MnF(H2O)5²⁺ (aq), octahedral coordination, spin multiplicity 5 by ωB97M-V/SMD//B3LYP-D4 with no outer waters -> IAO charge on Mn 1.78 e, F ligand charge (IAO) -0.57 e, mean net charge per inner-sphere water molecule in the intrinsic atomic orbital basis 0.16 e, most positive IAO partial charge among the hydrogen atoms 0.462 e, Mn spin population 3.82
α-PbO2-type TiO2 supercell (8 formula units) containing 1 C on the Ti sublattice, P1 space group, no applied stress by HSE06 on r2SCAN+rVV10 geometries (remark: not checked against measurements; the α-PbO2-type cell's phonons weren't tested) -> calculated bandgap energy 4.2 eV
gaseous Fe(CO)3(NH3)⁻, doublet, anion of: amminetricarbonyliron by ωB97X-D3(BJ) -> net Hirshfeld charge on the Fe atom -0.18 e, algebraically smallest Hirshfeld charge of an individual carbon monoxide ligand -0.36 e, most positive Hirshfeld fragment charge of any coordinated CO -0.30 e, Hirshfeld charge of the ammine ligand 0.20 e, net Hirshfeld spin population at the Fe site 1.20, minimum Hirshfeld spin population of an individual coordinated CO -0.08
a-SiO2 with an OH site density of 4.1 sites/nm², (cyclopentadienyl)trimethoxohafnium adsorbed, A = 1.45 nm², P = 10 Pa by transition-state theory on rev-vdW-DF2//r2SCAN+rVV10 (remark: not checked against measurements; one patch of a glass that a learned potential made; the slab has a lower form) -> log10 of the equilibrium fractional coverage of the molecular (non-dissociated) precursor state at 250 °C, ignoring its reactions -5.9
adsorbed CH3CHCH2 on Co(0001) by rev-vdW-DF2 (remark: this method missed its lab check) -> binding energy to the surface (negative if bound) -1.15 eV, formation energy relative to CH4(g) and H2(g) 1.68 eV
defect of charge +2 consisting of holes self-trapped as a peroxide in an amorphous oxide of indium, gallium and zinc in the atomic ratio 4:2:3, on atoms at most a few Å from an O site at the VB maximum, starting bond distances to Zn/Zn/In = 1.93/2.02/2.06 Å by DFT (r2SCAN) (remark: a learned potential made the glass; not checked against measurements, and a related check on crystals missed; a single hole may be bound too weakly; one site in one model; the holes would rather be in the valence band) -> (2+/+) double donor level below the conduction band 1.33 eV, (2+/+) double donor level above the valence band -0.16 eV
the gas-phase ion-pair formation e⁻ + RuCp(dmpd) → Ru(dmpd)⁺ + Cp⁻ + e⁻, dmpd: 2,4-dimethylpentadienyl by B2GP-PLYP-D3(BJ)//ωB97X-D3(BJ) (remark: not checked against measurements) -> thermodynamic threshold energy at 0 K 9.35 eV
GaN (P63mc), Be on Ga's site at the I2 stacking fault on (0001), charge -1 by PBEsol on r2SCAN geometries (remark: not checked against measurements) -> dopant segregation energy at the site closest to the fault plane, taken from the side of the polar fault with the lower dopant energy, negative values meaning segregation is favored 0.089 eV, minimum segregation energy over sites near the planar fault, for the side of the polar fault on which the defect has the lower energy, negative if bound to the fault 0.014 eV